Calculated properties

formula  system  theory  remark  result
OH adsorbed on fluorinated wurtzite ZnO(10-10), with 11.9 F per nm²  coverage 0.75 per nm², intact  r2SCAN+rVV10  the gap nearly closes, so it's sensitive to the cell and method; the surface is metastable, as it has a lower form; a bond of the surface opens  shortest bond from adsorbate O to surface Zn 2.01 Å; largest change in O-H bond length on adsorption -0.004 Å
Mo(CO)6 on clean amorphous InGaZnO4  coverage 0.86 per nm², intact  r2SCAN+rVV10  one small patch, and a learned potential made the glass  shortest bond from adsorbate O to surface Zn 2.25 Å; largest change in Mo-C bond length on adsorption -0.042 Å; largest change in C-O bond length on adsorption 0.018 Å